Calculated properties

TiSiO4 in F-43m by SCAN => mean electron effective mass 4.03 electron masses
niobium disulphide (NbS2) in I41/amd, No. 141 by DFT-PBEsol => density 4.711 g/cm³, mean distance to the nearest neighbour 2.410 Å, lattice constant a 4.815 Å, lattice constant c 9.550 Å, mean distance from the S site to its 3 nearest neighbours 2.439 Å [experiment: NbS2 (rhombohedral, R3m): density 4.4 g/cm³ (298 K)]
SnCSe4 in C2/m, No. 12 by DFT-PBEsol => density 5.192 g/cm³, mean distance to the nearest neighbour 2.155 Å, lattice constant a 10.71 Å, lattice constant b 6.356 Å, lattice constant c 8.512 Å, β of the conventional cell 99.45 °
Pd2Ge in P63/mmc by DFT-PBEsol => volume 14.6 Å³ per atom
1T-platinum diselenide, -2.4% axial strain in the [1-100] direction by PBE+D3(BJ) => lattice constant a 3.713 Å, lattice constant c 4.870 Å, density 9.930 g/cm³, mean distance to the nearest neighbour 2.509 Å, shortest distance from Se to its first shell of neighbours 2.509 Å, longest distance from Se to its first shell of neighbours 2.526 Å [experiment: unstrained PtSe2 (CdI2 type, P-3m1): a = 3.732, c = 5.072 Å; unstrained PtSe2 (P-3m1): density 9.53 g/cm³]
Sr2BiNbO6 in P4/mmm by vdW-DF-C09 => density of states within about 0.2 eV of the Fermi level 0.124 states/eV per atom
BaCaTi2O6 in Imm2, No. 44, under biaxial strain of -1% in the (100) plane by DFT-PBEsol (remark: doubtful) => hole mass (harmonic mean over directions) 1.454 m_e
La2ScAlN4 in R3m, No. 160 by DFT-PBEsol => formation energy -1.28 eV per atom